We ran r2SCAN on Al1 Ga3 O16 Sb4 (C2, #5) and found that its mixing energy relative to GaSbO4 and AlSbO4 in the Pnc2 structure is 1.458 meV atom⁻¹.